Computed values

When Sc2Ti2O7 [Fd-3m] is calculated with DD-r2SCANH, the energy by which the lowest direct gap exceeds the band gap with the DD-r2SCANH functional is 0.02 eV. We ran DD-r2SCANH with spin-orbit coupling on KTlO [C2/m] and found that its energy by which the lowest direct gap exceeds the band gap with the DD-r2SCANH functional is 0.66 eV. We ran DD-r2SCANH with spin-orbit coupling on BaMg5Sb4 [P-3m1] and found that its energy by which the lowest direct gap exceeds the band gap with the DD-r2SCANH functional is 0.91 eV. When BiCuP2S6 [R-3] is calculated with DD-r2SCANH with spin-orbit coupling, the energy by which the lowest direct gap exceeds the band gap with the DD-r2SCANH functional is 0.33 eV.